Relaxed structures from a DFT study of CHCHN adsorbed on Al-terminated Ni2Al3(10-11)

They can include metastable forms and reference structures, such as a clean host or a free molecule. Learned potentials proposed many of the starting structures, and made any amorphous part.

A slab (Al60C2H2NNi30), relaxed in rev-vdW-DF2 with the first 50 atoms held:
95
Lattice="11.7163 0 0 -5.5533 10.3166 0 0 0 25" pbc="T T F"
Al 5.361 1.13 6
Al 1.908 3.193 6
Al -1.546 5.256 6
Al 6.716 7.32 6
Al 3.262 9.383 6
Al 2.685 0.572 6.107
Al 8.154 1.882 6.054
Al -0.769 2.635 6.107
Al 4.7 3.946 6.054
Al 7.493 4.698 6.107
Al 1.246 6.009 6.054
Al 4.039 6.762 6.107
Al -2.208 8.072 6.054
Al 0.585 8.825 6.107
Al 6.055 10.136 6.054
Ni 9.837 0.777 7.418
Ni 6.383 2.841 7.418
Ni 2.929 4.904 7.418
Ni -0.524 6.967 7.418
Ni -3.978 9.031 7.418
Ni 7.162 0.221 7.528
Ni 3.708 2.284 7.528
Ni 0.254 4.348 7.528
Ni -3.2 6.411 7.528
Ni 5.063 8.474 7.528
Al 2.598 0.427 8.839
Al -0.856 2.49 8.839
Al 7.407 4.553 8.839
Al 3.953 6.617 8.839
Al 0.499 8.68 8.839
Al 5.391 1.179 8.892
Al 8.184 1.932 8.946
Al 1.937 3.243 8.892
Al 4.73 3.995 8.946
Al -1.517 5.306 8.892
Al 1.276 6.059 8.946
Al 6.746 7.369 8.892
Al -2.178 8.122 8.946
Al 3.292 9.433 8.892
Al 6.085 10.185 8.946
Ni 7.074 0.074 10.257
Ni 3.62 2.138 10.257
Ni 0.166 4.201 10.257
Ni -3.287 6.264 10.257
Ni 4.975 8.328 10.257
Ni 0.945 1.582 10.366
Ni 9.207 3.645 10.366
Ni 5.753 5.708 10.366
Ni 2.299 7.771 10.366
Ni -1.155 9.835 10.366
Al 8.103 1.794 11.635
Al 4.647 3.859 11.635
Al 1.193 5.936 11.649
Al 6.016 10.054 11.649
Al 2.595 0.444 11.701
Al -0.846 2.505 11.708
Al -1.472 5.354 11.745
Al 3.961 6.633 11.708
Al 6.767 7.431 11.744
Al -2.269 7.969 11.714
Al 0.515 8.685 11.701
Al 5.411 1.212 11.761
Al 1.96 3.284 11.772
Al 7.442 4.612 11.75
Al 3.317 9.472 11.772
Ni 0.808 1.42 13.216
Ni 6.403 2.873 13.247
Ni 9.07 3.464 13.181
Ni 5.659 5.501 13.181
Ni 2.222 7.574 13.216
Ni -1.231 9.706 13.151
Ni 9.928 0.843 13.278
Ni 2.945 5.015 13.278
Ni -0.523 7.101 13.292
Ni -3.862 9.096 13.291
Al 2.717 0.706 14.435
Al 8.007 1.566 14.403
Al 4.492 3.666 14.402
Al -1.785 5.397 14.392
Al 0.985 5.754 14.42
Al 6.952 7.176 14.39
Al 0.689 8.918 14.434
Al 5.954 9.785 14.42
Al 5.346 1.105 14.489
Al -0.781 2.796 14.464
Al 1.839 3.223 14.477
Al 4.187 6.827 14.464
Al 3.32 9.337 14.477
Al 7.381 4.509 14.567
Al -2.109 8.241 14.795
N 8.257 5.976 15.369
C -3.117 6.547 16.651
C -2.426 7.705 16.668
H 8.267 5.986 17.535
H -2.158 8.156 17.627

A slab (Al60C2H2NNi30), relaxed in rev-vdW-DF2 with the first 50 atoms held:
95
Lattice="11.7163 0 0 -5.5533 10.3166 0 0 0 25" pbc="T T F"
Al 5.361 1.13 6
Al 1.908 3.193 6
Al -1.546 5.256 6
Al 6.716 7.32 6
Al 3.262 9.383 6
Al 2.685 0.572 6.107
Al 8.154 1.882 6.054
Al -0.769 2.635 6.107
Al 4.7 3.946 6.054
Al 7.493 4.698 6.107
Al 1.246 6.009 6.054
Al 4.039 6.762 6.107
Al -2.208 8.072 6.054
Al 0.585 8.825 6.107
Al 6.055 10.136 6.054
Ni 9.837 0.777 7.418
Ni 6.383 2.841 7.418
Ni 2.929 4.904 7.418
Ni -0.524 6.967 7.418
Ni -3.978 9.031 7.418
Ni 7.162 0.221 7.528
Ni 3.708 2.284 7.528
Ni 0.254 4.348 7.528
Ni -3.2 6.411 7.528
Ni 5.063 8.474 7.528
Al 2.598 0.427 8.839
Al -0.856 2.49 8.839
Al 7.407 4.553 8.839
Al 3.953 6.617 8.839
Al 0.499 8.68 8.839
Al 5.391 1.179 8.892
Al 8.184 1.932 8.946
Al 1.937 3.243 8.892
Al 4.73 3.995 8.946
Al -1.517 5.306 8.892
Al 1.276 6.059 8.946
Al 6.746 7.369 8.892
Al -2.178 8.122 8.946
Al 3.292 9.433 8.892
Al 6.085 10.185 8.946
Ni 7.074 0.074 10.257
Ni 3.62 2.138 10.257
Ni 0.166 4.201 10.257
Ni -3.287 6.264 10.257
Ni 4.975 8.328 10.257
Ni 0.945 1.582 10.366
Ni 9.207 3.645 10.366
Ni 5.753 5.708 10.366
Ni 2.299 7.771 10.366
Ni -1.155 9.835 10.366
Al 4.647 3.859 11.616
Al 1.189 5.911 11.612
Al 2.62 0.445 11.728
Al 8.085 1.787 11.678
Al -0.85 2.49 11.725
Al 7.419 4.583 11.673
Al 3.968 6.63 11.687
Al -2.242 7.999 11.651
Al 5.99 10.055 11.658
Al 5.411 1.223 11.792
Al 1.956 3.27 11.761
Al -1.496 5.345 11.76
Al 6.78 7.421 11.757
Al 0.526 8.733 11.759
Al 3.305 9.469 11.799
Ni 5.64 5.552 13.144
Ni 2.186 7.548 13.118
Ni 0.842 1.387 13.203
Ni 6.434 2.975 13.164
Ni 9.112 3.5 13.161
Ni 2.992 4.944 13.232
Ni -0.491 7.005 13.247
Ni -3.937 9.128 13.283
Ni -1.206 9.654 13.3
Ni 9.801 0.848 13.363
Al 4.593 3.686 14.397
Al 7.51 4.809 14.417
Al 1.095 5.688 14.373
Al 4.037 6.76 14.441
Al -2.401 7.767 14.413
Al 2.75 0.621 14.504
Al 5.445 1.155 14.547
Al -0.722 2.688 14.479
Al 1.937 3.144 14.464
Al -1.556 5.219 14.48
Al 6.64 7.337 14.454
Al 3.231 9.275 14.539
Al 5.88 9.914 14.456
Al 8.057 1.916 14.567
Al 0.547 8.636 14.583
N 6.889 1.172 15.816
C 1.708 9.123 16.134
C 7.355 0.131 16.547
H 2.064 8.356 16.838
H 7.905 0.381 17.473

A slab (Al60C2H2NNi30), relaxed in rev-vdW-DF2 with the first 50 atoms held:
95
Lattice="11.7163 0 0 -5.5533 10.3166 0 0 0 25" pbc="T T F"
Al 5.361 1.13 6
Al 1.908 3.193 6
Al -1.546 5.256 6
Al 6.716 7.32 6
Al 3.262 9.383 6
Al 2.685 0.572 6.107
Al 8.154 1.882 6.054
Al -0.769 2.635 6.107
Al 4.7 3.946 6.054
Al 7.493 4.698 6.107
Al 1.246 6.009 6.054
Al 4.039 6.762 6.107
Al -2.208 8.072 6.054
Al 0.585 8.825 6.107
Al 6.055 10.136 6.054
Ni 9.837 0.777 7.418
Ni 6.383 2.841 7.418
Ni 2.929 4.904 7.418
Ni -0.524 6.967 7.418
Ni -3.978 9.031 7.418
Ni 7.162 0.221 7.528
Ni 3.708 2.284 7.528
Ni 0.254 4.348 7.528
Ni -3.2 6.411 7.528
Ni 5.063 8.474 7.528
Al 2.598 0.427 8.839
Al -0.856 2.49 8.839
Al 7.407 4.553 8.839
Al 3.953 6.617 8.839
Al 0.499 8.68 8.839
Al 5.391 1.179 8.892
Al 8.184 1.932 8.946
Al 1.937 3.243 8.892
Al 4.73 3.995 8.946
Al -1.517 5.306 8.892
Al 1.276 6.059 8.946
Al 6.746 7.369 8.892
Al -2.178 8.122 8.946
Al 3.292 9.433 8.892
Al 6.085 10.185 8.946
Ni 7.074 0.074 10.257
Ni 3.62 2.138 10.257
Ni 0.166 4.201 10.257
Ni -3.287 6.264 10.257
Ni 4.975 8.328 10.257
Ni 0.945 1.582 10.366
Ni 9.207 3.645 10.366
Ni 5.753 5.708 10.366
Ni 2.299 7.771 10.366
Ni -1.155 9.835 10.366
Al 8.1 1.788 11.633
Al 4.647 3.867 11.648
Al 1.18 5.916 11.64
Al -2.263 7.996 11.626
Al 6.019 10.027 11.648
Al 2.608 0.432 11.717
Al -0.834 2.517 11.708
Al 1.962 3.282 11.746
Al 7.397 4.54 11.668
Al 3.968 6.641 11.712
Al 0.503 8.709 11.701
Al 3.324 9.47 11.746
Al 5.41 1.224 11.776
Al -1.518 5.344 11.806
Al 6.769 7.377 11.873
Ni 0.843 1.429 13.148
Ni 2.195 7.609 13.118
Ni 9.878 0.843 13.217
Ni 9.104 3.443 13.153
Ni 2.948 4.964 13.243
Ni 5.639 5.543 13.238
Ni -0.452 7.053 13.223
Ni -1.268 9.637 13.235
Ni 6.438 2.929 13.298
Ni -3.948 9.101 13.315
Al 7.604 4.86 14.323
Al -2.414 7.69 14.335
Al 8.011 1.585 14.415
Al 1.81 3.217 14.444
Al 4.506 3.66 14.422
Al 3.353 9.299 14.434
Al 2.706 0.654 14.469
Al 5.357 1.098 14.49
Al -0.802 2.589 14.515
Al -1.372 5.129 14.533
Al 1.147 5.874 14.47
Al 3.943 6.719 14.496
Al 0.657 8.868 14.466
Al 5.953 10.037 14.462
Al 6.421 7.468 14.736
N -2.883 6.032 15.297
C 8.225 6.331 16.573
C 7.055 7 16.574
H -2.944 5.988 17.462
H 6.581 7.231 17.533

A slab (Al60C2H2NNi30), relaxed in rev-vdW-DF2 with the first 50 atoms held:
95
Lattice="11.7163 0 0 -5.5533 10.3166 0 0 0 25" pbc="T T F"
Al 5.361 1.13 6
Al 1.908 3.193 6
Al -1.546 5.256 6
Al 6.716 7.32 6
Al 3.262 9.383 6
Al 2.685 0.572 6.107
Al 8.154 1.882 6.054
Al -0.769 2.635 6.107
Al 4.7 3.946 6.054
Al 7.493 4.698 6.107
Al 1.246 6.009 6.054
Al 4.039 6.762 6.107
Al -2.208 8.072 6.054
Al 0.585 8.825 6.107
Al 6.055 10.136 6.054
Ni 9.837 0.777 7.418
Ni 6.383 2.841 7.418
Ni 2.929 4.904 7.418
Ni -0.524 6.967 7.418
Ni -3.978 9.031 7.418
Ni 7.162 0.221 7.528
Ni 3.708 2.284 7.528
Ni 0.254 4.348 7.528
Ni -3.2 6.411 7.528
Ni 5.063 8.474 7.528
Al 2.598 0.427 8.839
Al -0.856 2.49 8.839
Al 7.407 4.553 8.839
Al 3.953 6.617 8.839
Al 0.499 8.68 8.839
Al 5.391 1.179 8.892
Al 8.184 1.932 8.946
Al 1.937 3.243 8.892
Al 4.73 3.995 8.946
Al -1.517 5.306 8.892
Al 1.276 6.059 8.946
Al 6.746 7.369 8.892
Al -2.178 8.122 8.946
Al 3.292 9.433 8.892
Al 6.085 10.185 8.946
Ni 7.074 0.074 10.257
Ni 3.62 2.138 10.257
Ni 0.166 4.201 10.257
Ni -3.287 6.264 10.257
Ni 4.975 8.328 10.257
Ni 0.945 1.582 10.366
Ni 9.207 3.645 10.366
Ni 5.753 5.708 10.366
Ni 2.299 7.771 10.366
Ni -1.155 9.835 10.366
Al 8.11 1.798 11.648
Al 4.643 3.853 11.634
Al 1.167 5.926 11.648
Al -2.248 7.987 11.627
Al 6.005 10.033 11.64
Al 2.622 0.444 11.7
Al -0.841 2.515 11.712
Al 1.955 3.289 11.746
Al 7.399 4.538 11.668
Al 3.966 6.648 11.708
Al 0.499 8.691 11.717
Al 3.314 9.473 11.747
Al 5.421 1.217 11.776
Al 6.78 7.386 11.806
Al -1.521 5.33 11.873
Ni 0.851 1.412 13.117
Ni 2.213 7.61 13.149
Ni 9.882 0.822 13.242
Ni 9.116 3.466 13.235
Ni 2.968 4.971 13.217
Ni 5.625 5.522 13.154
Ni -3.937 9.135 13.223
Ni -1.275 9.642 13.235
Ni 6.436 2.931 13.298
Ni -0.477 7.027 13.317
Al 7.585 4.873 14.323
Al -2.446 7.71 14.336
Al 7.996 1.577 14.422
Al 1.79 3.233 14.434
Al 4.506 3.679 14.415
Al 3.329 9.309 14.444
Al 2.689 0.656 14.465
Al 5.336 1.111 14.49
Al -0.761 2.53 14.495
Al 1.208 5.872 14.463
Al 4.015 6.712 14.515
Al 6.521 7.413 14.534
Al 0.648 8.883 14.469
Al 5.983 9.984 14.47
Al -1.276 5.067 14.735
N 8.033 6.512 15.298
C -1.999 5.388 16.573
C -3.142 6.102 16.574
H -1.577 5.066 17.531
H 8.008 6.412 17.463
